Relaxed structures from a DFT study of the asymmetric 24.7° tilt grain boundary about [110], (-6 6 5)/(-7 7 1) in fcc Cu

They can include metastable forms and reference structures, such as a clean host or a free molecule. Learned potentials proposed many of the starting structures, and made any amorphous part.

A form of the boundary (Cu340), relaxed in r2SCAN:
340
Lattice="5.0567 0 -0.0062 0 25.0293 0.0034 -1.2009 -7.4913 31.2524" pbc="T T T"
Cu 0.632 23.954 0.174
Cu 3.16 23.954 0.174
Cu 1.896 21.76 0.406
Cu 4.424 21.76 0.406
Cu 0.632 19.569 0.614
Cu 3.16 19.569 0.614
Cu 1.896 17.382 0.825
Cu 4.424 17.382 0.825
Cu 0.632 10.738 1.044
Cu 3.161 10.738 1.044
Cu 1.896 12.967 1.023
Cu 4.425 12.966 1.023
Cu 0.632 15.169 0.963
Cu 3.16 15.169 0.963
Cu 1.897 8.527 1.158
Cu 4.425 8.527 1.158
Cu 0.633 6.369 1.395
Cu 3.161 6.37 1.394
Cu 1.897 4.198 1.581
Cu 4.425 4.198 1.581
Cu 0.633 1.989 1.782
Cu 3.161 1.989 1.782
Cu 1.897 -0.153 2.147
Cu 4.426 -0.153 2.147
Cu 0.633 22.684 2.39
Cu 3.161 22.684 2.39
Cu 1.898 20.496 2.61
Cu 4.426 20.496 2.61
Cu 0.633 18.293 2.806
Cu 3.162 18.293 2.806
Cu 1.897 11.617 3.043
Cu 4.425 11.617 3.043
Cu 1.896 16.03 2.959
Cu 4.425 16.03 2.959
Cu 0.633 9.382 3.113
Cu 3.162 9.382 3.114
Cu 0.633 13.84 3.103
Cu 3.161 13.84 3.104
Cu 1.897 7.251 3.424
Cu 4.426 7.251 3.425
Cu 0.634 5.129 3.605
Cu 3.162 5.129 3.604
Cu 1.898 2.909 3.705
Cu 4.426 2.909 3.705
Cu 0.634 0.81 4.131
Cu 3.162 0.81 4.131
Cu 1.898 23.62 4.354
Cu 4.426 23.62 4.354
Cu 0.635 21.421 4.624
Cu 3.163 21.421 4.624
Cu 1.898 19.273 4.8
Cu 4.427 19.273 4.8
Cu 3.159 16.95 4.874
Cu 0.63 16.95 4.873
Cu 1.897 10.215 5.026
Cu 4.426 10.214 5.026
Cu 0.63 12.357 5.106
Cu 3.159 12.357 5.107
Cu 1.896 14.624 5.22
Cu 4.424 14.624 5.219
Cu 0.633 8.064 5.443
Cu 3.161 8.064 5.443
Cu 0.634 3.773 5.602
Cu 3.162 3.774 5.602
Cu 1.897 5.957 5.801
Cu 4.425 5.957 5.802
Cu 1.898 1.74 6.219
Cu 4.426 1.74 6.219
Cu 0.633 -0.395 6.27
Cu 3.161 -0.396 6.27
Cu 1.9 22.363 6.57
Cu 4.428 22.363 6.569
Cu 1.891 17.961 6.779
Cu 4.419 17.961 6.779
Cu 0.635 9.928 7.04
Cu 3.163 9.928 7.041
Cu 0.631 15.889 7.056
Cu 3.16 15.89 7.057
Cu 0.635 20.164 7.053
Cu 3.163 20.164 7.052
Cu 0.639 13.389 7.246
Cu 3.167 13.389 7.246
Cu 1.899 4.177 7.598
Cu 4.427 4.177 7.598
Cu 1.9 7.814 7.717
Cu 4.429 7.814 7.717
Cu 0.638 -1.472 8.351
Cu 3.167 -1.471 8.351
Cu 0.636 2.158 8.418
Cu 3.165 2.159 8.419
Cu 1.901 11.515 8.372
Cu 4.43 11.515 8.372
Cu 0.637 5.923 8.833
Cu 3.166 5.923 8.833
Cu 1.901 14.84 8.824
Cu 4.43 14.84 8.824
Cu 1.914 18.733 8.971
Cu 4.443 18.732 8.971
Cu 1.905 21.497 8.983
Cu 4.434 21.496 8.98
Cu 0.64 9.465 9.378
Cu 3.168 9.465 9.378
Cu 1.903 0.302 9.556
Cu 4.432 0.302 9.556
Cu 0.639 13.011 9.866
Cu 3.167 13.011 9.866
Cu 0.643 16.673 9.909
Cu 3.171 16.674 9.908
Cu 1.904 3.931 9.968
Cu 4.433 3.931 9.968
Cu 1.904 7.528 10.324
Cu 4.432 7.528 10.324
Cu 0.645 20.063 10.544
Cu 3.174 20.064 10.545
Cu 0.643 -1.637 10.708
Cu 3.171 -1.638 10.708
Cu 1.905 11.085 10.863
Cu 4.433 11.085 10.863
Cu 0.641 1.999 10.969
Cu 3.169 2 10.97
Cu 1.905 14.726 11.236
Cu 4.434 14.726 11.235
Cu 0.641 5.609 11.384
Cu 3.169 5.609 11.384
Cu 1.908 18.131 11.502
Cu 4.436 18.131 11.502
Cu 0.641 9.156 11.863
Cu 3.17 9.156 11.863
Cu 1.908 21.639 11.893
Cu 4.437 21.639 11.893
Cu 1.907 0.104 12.08
Cu 4.435 0.104 12.08
Cu 0.642 12.761 12.311
Cu 3.17 12.761 12.311
Cu 1.907 3.681 12.448
Cu 4.435 3.681 12.448
Cu 0.643 16.299 12.637
Cu 3.171 16.299 12.638
Cu 1.907 7.244 12.872
Cu 4.435 7.244 12.872
Cu 0.644 19.737 12.997
Cu 3.172 19.737 12.997
Cu 0.644 -1.736 13.25
Cu 3.172 -1.736 13.25
Cu 1.907 10.823 13.346
Cu 4.435 10.823 13.346
Cu 0.643 1.778 13.507
Cu 3.172 1.779 13.508
Cu 1.908 14.396 13.742
Cu 4.436 14.396 13.742
Cu 0.643 5.333 13.915
Cu 3.172 5.333 13.915
Cu 1.908 17.872 14.084
Cu 4.436 17.872 14.084
Cu 0.643 8.9 14.37
Cu 3.172 8.9 14.37
Cu 1.908 21.4 14.381
Cu 4.437 21.4 14.381
Cu 1.909 -0.084 14.635
Cu 4.437 -0.084 14.635
Cu 0.644 12.479 14.812
Cu 3.172 12.48 14.812
Cu 1.908 3.426 14.972
Cu 4.437 3.426 14.972
Cu 0.644 15.999 15.193
Cu 3.172 15.999 15.193
Cu 1.908 6.981 15.396
Cu 4.437 6.981 15.396
Cu 0.644 19.507 15.497
Cu 3.172 19.507 15.497
Cu 0.645 -1.964 15.755
Cu 3.173 -1.964 15.755
Cu 4.437 10.561 15.85
Cu 1.909 10.561 15.856
Cu 0.645 1.543 16.058
Cu 3.173 1.543 16.059
Cu -0.619 14.116 16.28
Cu 1.909 14.116 16.279
Cu 0.645 5.063 16.44
Cu 3.173 5.063 16.44
Cu -0.619 17.626 16.617
Cu 1.909 17.626 16.617
Cu -0.62 -3.857 16.871
Cu 1.909 -3.857 16.871
Cu 0.646 8.643 16.882
Cu 3.174 8.643 16.882
Cu -0.618 -0.33 17.168
Cu 1.91 -0.33 17.168
Cu 0.646 12.209 17.337
Cu 3.174 12.209 17.337
Cu -0.619 3.147 17.509
Cu 1.91 3.147 17.509
Cu 0.645 15.764 17.744
Cu 3.174 15.764 17.745
Cu -0.618 6.719 17.906
Cu 1.91 6.719 17.906
Cu 0.645 19.279 18.002
Cu 3.174 19.279 18.002
Cu 0.645 -2.194 18.255
Cu 3.173 -2.194 18.255
Cu -0.618 10.298 18.38
Cu 1.911 10.298 18.38
Cu 0.646 1.244 18.614
Cu 3.175 1.244 18.614
Cu -0.618 13.862 18.804
Cu 1.911 13.862 18.804
Cu 0.647 4.782 18.941
Cu 3.175 4.782 18.941
Cu -0.618 17.439 19.172
Cu 1.911 17.439 19.172
Cu -0.619 -4.097 19.359
Cu 1.909 -4.097 19.359
Cu 0.648 8.387 19.389
Cu 3.176 8.387 19.389
Cu -0.619 -0.588 19.75
Cu 1.91 -0.588 19.75
Cu 0.648 11.933 19.867
Cu 3.177 11.933 19.868
Cu -0.617 2.817 20.016
Cu 1.912 2.817 20.016
Cu 0.648 15.543 20.282
Cu 3.177 15.543 20.282
Cu -0.616 6.457 20.389
Cu 1.913 6.457 20.389
Cu 0.646 19.18 20.544
Cu 3.174 19.179 20.544
Cu 0.644 -2.522 20.707
Cu 3.172 -2.521 20.708
Cu -0.615 10.015 20.928
Cu 1.913 10.015 20.928
Cu 0.647 0.869 21.344
Cu 3.175 0.869 21.343
Cu -0.615 13.612 21.284
Cu 1.913 13.612 21.284
Cu 0.65 4.531 21.386
Cu 3.179 4.531 21.386
Cu -0.614 17.24 21.696
Cu 1.914 17.24 21.696
Cu 0.65 8.078 21.874
Cu 3.178 8.078 21.874
Cu -0.617 -3.954 22.271
Cu 1.913 -3.955 22.269
Cu -0.626 -1.19 22.281
Cu 1.903 -1.191 22.281
Cu -0.613 2.703 22.428
Cu 1.916 2.703 22.428
Cu 0.651 11.619 22.419
Cu 3.18 11.619 22.419
Cu 0.653 15.383 22.833
Cu 3.181 15.384 22.834
Cu -0.613 6.027 22.88
Cu 1.916 6.027 22.88
Cu 0.65 19.014 22.901
Cu 3.179 19.014 22.901
Cu -0.611 9.729 23.534
Cu 1.917 9.729 23.534
Cu -0.61 13.366 23.654
Cu 1.918 13.366 23.654
Cu 0.65 4.153 24.006
Cu 3.179 4.154 24.006
Cu 0.654 -2.622 24.2
Cu 3.182 -2.621 24.199
Cu 0.658 1.652 24.195
Cu 3.186 1.653 24.196
Cu 0.654 7.615 24.211
Cu 3.182 7.614 24.211
Cu -0.602 -0.419 24.473
Cu 1.927 -0.419 24.473
Cu -0.611 -4.82 24.682
Cu 1.918 -4.82 24.682
Cu -0.609 15.802 25.033
Cu 1.919 15.802 25.033
Cu 0.656 17.938 24.982
Cu 3.184 17.937 24.981
Cu -0.608 11.585 25.449
Cu 1.92 11.585 25.451
Cu 3.183 13.769 25.65
Cu 0.655 13.768 25.65
Cu 0.656 9.479 25.809
Cu 3.184 9.479 25.809
Cu -0.607 2.918 26.032
Cu 1.922 2.919 26.032
Cu 0.658 5.186 26.145
Cu 3.187 5.185 26.146
Cu -0.608 7.328 26.226
Cu 1.92 7.328 26.226
Cu 0.659 0.592 26.378
Cu 3.187 0.592 26.378
Cu -0.609 -1.731 26.452
Cu 1.919 -1.731 26.452
Cu 0.655 -3.879 26.628
Cu 3.183 -3.879 26.628
Cu -0.608 -6.078 26.898
Cu 1.92 -6.078 26.898
Cu 0.656 16.733 27.121
Cu 3.184 16.733 27.121
Cu -0.609 14.634 27.547
Cu 1.919 14.634 27.547
Cu 0.655 12.413 27.648
Cu 3.184 12.413 27.647
Cu -0.609 10.292 27.827
Cu 1.92 10.292 27.828
Cu 0.656 3.702 28.148
Cu 3.185 3.702 28.149
Cu 0.656 8.16 28.138
Cu 3.184 8.16 28.139
Cu -0.608 5.925 28.208
Cu 1.92 5.925 28.208
Cu -0.607 1.513 28.293
Cu 1.921 1.513 28.293
Cu 0.656 -0.751 28.446
Cu 3.184 -0.751 28.446
Cu -0.609 -2.954 28.642
Cu 1.92 -2.954 28.642
Cu 0.656 -5.142 28.862
Cu 3.184 -5.142 28.862
Cu -0.608 17.695 29.104
Cu 1.92 17.695 29.104
Cu 0.656 15.553 29.47
Cu 3.185 15.553 29.47
Cu -0.608 13.344 29.671
Cu 1.92 13.344 29.671
Cu 0.656 11.173 29.857
Cu 3.185 11.173 29.857
Cu -0.608 9.015 30.094
Cu 1.921 9.015 30.094
Cu -0.608 4.576 30.229
Cu 1.921 4.576 30.229
Cu 0.657 6.804 30.208
Cu 3.185 6.804 30.208
Cu 0.657 2.373 30.289
Cu 3.185 2.373 30.289
Cu -0.607 0.16 30.427
Cu 1.921 0.16 30.427
Cu 0.657 -2.027 30.638
Cu 3.185 -2.027 30.638
Cu -0.607 -4.218 30.846
Cu 1.921 -4.218 30.846
Cu 0.657 -6.412 31.078
Cu 3.185 -6.412 31.077

A form of the boundary (Cu338), relaxed in r2SCAN:
338
Lattice="5.0567 0 0.0002 0 25.0293 0.0001 -1.2845 7.1558 31.0853" pbc="T T T"
Cu 0 0 0
Cu 2.528 0 0
Cu 1.264 22.871 0.309
Cu 3.792 22.871 0.309
Cu -0.001 20.676 0.536
Cu 2.528 20.676 0.536
Cu 1.264 18.477 0.73
Cu 3.792 18.477 0.73
Cu -0.001 16.287 0.906
Cu 2.528 16.287 0.906
Cu 0 11.834 1.006
Cu 2.529 11.834 1.006
Cu 1.264 14.092 0.998
Cu 3.792 14.092 0.998
Cu 1.264 9.605 1.091
Cu 3.793 9.605 1.091
Cu 0 7.447 1.288
Cu 2.528 7.447 1.288
Cu 1.264 5.277 1.455
Cu 3.793 5.277 1.455
Cu 0 3.066 1.646
Cu 2.528 3.066 1.646
Cu 1.264 0.923 1.999
Cu 3.792 0.923 1.999
Cu 0 23.781 2.28
Cu 2.528 23.781 2.28
Cu 1.263 21.6 2.53
Cu 3.792 21.601 2.53
Cu -0.001 19.398 2.722
Cu 2.528 19.398 2.722
Cu 1.264 17.143 2.901
Cu 3.792 17.143 2.901
Cu 0 10.459 3.041
Cu 2.528 10.459 3.041
Cu 1.265 12.72 2.997
Cu 3.793 12.72 2.997
Cu 0 14.949 3.064
Cu 2.528 14.949 3.064
Cu 1.264 8.319 3.325
Cu 3.792 8.319 3.325
Cu 0 6.207 3.492
Cu 2.528 6.207 3.492
Cu 1.263 3.982 3.568
Cu 3.792 3.982 3.568
Cu -0.001 1.885 3.998
Cu 2.528 1.885 3.998
Cu 1.263 24.714 4.24
Cu 3.792 24.714 4.241
Cu -0.002 22.527 4.54
Cu 2.527 22.527 4.54
Cu 1.263 20.379 4.73
Cu 3.791 20.379 4.73
Cu -0.001 18.087 4.811
Cu 2.528 18.087 4.811
Cu 1.264 11.292 4.943
Cu 3.792 11.292 4.943
Cu 0.001 13.444 5.068
Cu 2.529 13.444 5.068
Cu 1.263 15.736 5.155
Cu 3.791 15.736 5.155
Cu -0.001 9.109 5.335
Cu 2.527 9.109 5.334
Cu -0.002 4.841 5.464
Cu 2.526 4.841 5.464
Cu 1.263 7 5.753
Cu 3.791 7 5.753
Cu 1.262 2.814 6.091
Cu 3.79 2.814 6.091
Cu -0.001 25.72 6.163
Cu 2.527 25.72 6.163
Cu 1.261 23.485 6.485
Cu 3.789 23.485 6.485
Cu 1.263 19.098 6.751
Cu 3.792 19.098 6.751
Cu -0.001 10.952 6.936
Cu 2.527 10.952 6.936
Cu -0.002 17.024 6.968
Cu 2.526 17.024 6.968
Cu -0.004 21.295 6.964
Cu 2.525 21.295 6.964
Cu -0.004 14.538 7.174
Cu 2.524 14.538 7.174
Cu 1.262 5.103 7.484
Cu 3.79 5.103 7.483
Cu 1.262 8.836 7.603
Cu 3.79 8.836 7.603
Cu 1.261 12.597 8.198
Cu 3.789 12.597 8.198
Cu -0.004 3.09 8.331
Cu 2.524 3.09 8.331
Cu -0.006 24.685 8.281
Cu 2.523 24.685 8.281
Cu -0.004 6.896 8.658
Cu 2.524 6.896 8.658
Cu 1.26 16.006 8.744
Cu 3.789 16.006 8.744
Cu 1.256 19.95 8.939
Cu 3.784 19.95 8.939
Cu 1.258 22.618 8.884
Cu 3.786 22.618 8.884
Cu -0.005 10.494 9.241
Cu 2.523 10.494 9.241
Cu 1.258 26.357 9.579
Cu 3.787 26.358 9.579
Cu -0.005 14.11 9.707
Cu 2.524 14.11 9.707
Cu -0.006 17.851 9.836
Cu 2.522 17.851 9.836
Cu 1.258 4.899 9.853
Cu 3.786 4.899 9.853
Cu 1.258 8.516 10.155
Cu 3.787 8.516 10.155
Cu -0.007 21.29 10.544
Cu 2.521 21.29 10.544
Cu 1.258 12.145 10.671
Cu 3.786 12.145 10.67
Cu -0.007 24.421 10.672
Cu 2.521 24.421 10.672
Cu -0.007 3.018 10.939
Cu 2.521 3.018 10.939
Cu 1.257 15.829 11.117
Cu 3.786 15.829 11.117
Cu -0.007 6.591 11.227
Cu 2.521 6.591 11.227
Cu 1.257 19.32 11.446
Cu 3.786 19.32 11.446
Cu -0.007 10.168 11.673
Cu 2.521 10.168 11.673
Cu 1.257 22.788 11.984
Cu 3.785 22.788 11.984
Cu -0.008 13.823 12.126
Cu 2.521 13.823 12.126
Cu 1.257 26.171 12.09
Cu 3.785 26.171 12.09
Cu 1.256 4.691 12.366
Cu 3.784 4.691 12.366
Cu -0.007 17.433 12.508
Cu 2.521 17.433 12.508
Cu 1.256 8.233 12.687
Cu 3.784 8.233 12.687
Cu -0.007 20.884 13.009
Cu 2.521 20.884 13.009
Cu 1.256 11.847 13.12
Cu 3.784 11.847 13.12
Cu -0.008 24.426 13.34
Cu 2.52 24.426 13.34
Cu -0.009 27.853 13.504
Cu 2.52 27.853 13.504
Cu 1.256 15.47 13.567
Cu 3.784 15.47 13.567
Cu -0.009 6.337 13.784
Cu 2.519 6.337 13.784
Cu 1.256 18.988 14.011
Cu 3.785 18.988 14.011
Cu -0.009 9.899 14.144
Cu 2.519 9.899 14.144
Cu 1.256 22.537 14.459
Cu 3.784 22.537 14.459
Cu -0.009 13.507 14.581
Cu 2.519 13.507 14.581
Cu 1.255 26.07 14.733
Cu 3.784 26.07 14.733
Cu 1.255 4.475 14.937
Cu 3.783 4.475 14.937
Cu -0.009 17.065 15.031
Cu 2.519 17.065 15.031
Cu 1.254 7.983 15.212
Cu 3.783 7.983 15.212
Cu -0.009 20.617 15.496
Cu 2.519 20.617 15.496
Cu 1.254 11.568 15.589
Cu 3.783 11.568 15.589
Cu -0.009 24.202 15.873
Cu 2.519 24.202 15.873
Cu 1.254 15.12 16.054
Cu 3.782 15.12 16.054
Cu -0.01 27.71 16.149
Cu 2.519 27.71 16.149
Cu -0.01 6.115 16.352
Cu 2.518 6.115 16.352
Cu 1.254 18.678 16.504
Cu 3.783 18.678 16.504
Cu -0.011 9.648 16.627
Cu 2.518 9.648 16.627
Cu 1.254 22.287 16.941
Cu 3.783 22.287 16.941
Cu -0.011 13.197 17.074
Cu 2.517 13.197 17.074
Cu 1.254 25.848 17.301
Cu 3.782 25.848 17.301
Cu -0.011 16.715 17.518
Cu 2.518 16.715 17.518
Cu 1.254 4.332 17.581
Cu 3.782 4.332 17.581
Cu 1.253 7.759 17.746
Cu 3.781 7.759 17.746
Cu -0.011 20.338 17.966
Cu 2.518 20.338 17.966
Cu 1.253 11.302 18.076
Cu 3.781 11.302 18.076
Cu -0.011 23.952 18.398
Cu 2.517 23.952 18.398
Cu 1.253 14.753 18.577
Cu 3.781 14.753 18.577
Cu -0.011 27.494 18.719
Cu 2.517 27.494 18.719
Cu -0.011 6.014 18.995
Cu 2.517 6.014 18.995
Cu 1.253 18.363 18.959
Cu 3.781 18.363 18.959
Cu -0.012 9.397 19.101
Cu 2.516 9.397 19.101
Cu 1.252 22.017 19.413
Cu 3.781 22.017 19.413
Cu -0.012 12.865 19.64
Cu 2.516 12.865 19.64
Cu 1.252 25.594 19.859
Cu 3.781 25.594 19.859
Cu -0.012 16.356 19.968
Cu 2.516 16.356 19.968
Cu 1.252 29.167 20.146
Cu 3.78 29.167 20.146
Cu 1.252 7.764 20.413
Cu 3.78 7.764 20.413
Cu -0.013 20.04 20.415
Cu 2.515 20.04 20.415
Cu 1.252 10.895 20.541
Cu 3.781 10.895 20.541
Cu -0.013 23.67 20.93
Cu 2.515 23.67 20.93
Cu 1.251 14.334 21.249
Cu 3.78 14.334 21.249
Cu -0.013 27.286 21.232
Cu 2.516 27.286 21.232
Cu 1.25 18.075 21.379
Cu 3.778 18.075 21.379
Cu -0.013 5.828 21.506
Cu 2.515 5.828 21.506
Cu 1.25 21.691 21.844
Cu 3.779 21.691 21.844
Cu -0.011 12.235 22.146
Cu 2.518 12.235 22.146
Cu -0.013 9.567 22.201
Cu 2.515 9.567 22.201
Cu -0.015 16.179 22.341
Cu 2.513 16.179 22.341
Cu 1.249 25.289 22.428
Cu 3.777 25.289 22.428
Cu 1.251 7.5 22.805
Cu 3.779 7.5 22.805
Cu 1.249 29.095 22.754
Cu 3.777 29.095 22.754
Cu -0.016 19.588 22.887
Cu 2.513 19.589 22.887
Cu -0.017 23.349 23.482
Cu 2.512 23.349 23.482
Cu -0.017 27.083 23.602
Cu 2.512 27.083 23.602
Cu 1.249 17.647 23.911
Cu 3.778 17.647 23.911
Cu 1.249 10.891 24.121
Cu 3.777 10.89 24.121
Cu 1.248 15.161 24.117
Cu 3.776 15.161 24.117
Cu 1.246 21.234 24.15
Cu 3.775 21.234 24.149
Cu -0.018 13.087 24.334
Cu 2.51 13.087 24.334
Cu -0.016 8.7 24.6
Cu 2.513 8.7 24.6
Cu 1.246 6.465 24.922
Cu 3.775 6.465 24.922
Cu -0.017 29.371 24.994
Cu 2.511 29.371 24.994
Cu -0.018 25.185 25.332
Cu 2.511 25.185 25.332
Cu 1.247 27.344 25.621
Cu 3.775 27.344 25.622
Cu 1.246 23.076 25.751
Cu 3.774 23.076 25.751
Cu -0.018 16.449 25.93
Cu 2.511 16.449 25.93
Cu 1.244 18.741 26.017
Cu 3.773 18.741 26.018
Cu -0.019 20.893 26.142
Cu 2.51 20.893 26.142
Cu 1.246 14.098 26.274
Cu 3.774 14.098 26.274
Cu -0.018 11.806 26.355
Cu 2.511 11.806 26.355
Cu 1.247 9.658 26.545
Cu 3.775 9.658 26.545
Cu -0.018 7.472 26.845
Cu 2.51 7.472 26.845
Cu 1.246 30.3 27.088
Cu 3.774 30.3 27.088
Cu -0.018 28.203 27.518
Cu 2.51 28.203 27.518
Cu 1.245 25.978 27.594
Cu 3.773 25.978 27.594
Cu -0.019 23.866 27.761
Cu 2.509 23.866 27.761
Cu 1.245 17.236 28.021
Cu 3.774 17.236 28.022
Cu 1.245 21.726 28.044
Cu 3.773 21.726 28.044
Cu -0.02 19.465 28.088
Cu 2.509 19.465 28.088
Cu -0.019 15.042 28.184
Cu 2.51 15.042 28.184
Cu 1.246 12.787 28.364
Cu 3.774 12.787 28.364
Cu -0.018 10.585 28.555
Cu 2.51 10.585 28.555
Cu 1.245 8.404 28.805
Cu 3.774 8.404 28.805
Cu -0.019 31.262 29.086
Cu 2.51 31.262 29.086
Cu 1.245 29.12 29.439
Cu 3.774 29.12 29.439
Cu -0.019 26.908 29.63
Cu 2.509 26.908 29.63
Cu 1.245 24.738 29.797
Cu 3.773 24.738 29.797
Cu -0.019 22.58 29.995
Cu 2.509 22.58 29.995
Cu -0.019 18.093 30.087
Cu 2.51 18.093 30.087
Cu 1.245 20.351 30.079
Cu 3.773 20.351 30.079
Cu 1.246 15.898 30.179
Cu 3.774 15.898 30.179
Cu -0.019 13.709 30.355
Cu 2.51 13.709 30.355
Cu 1.246 11.509 30.549
Cu 3.774 11.509 30.549
Cu -0.019 9.314 30.776
Cu 2.509 9.314 30.776
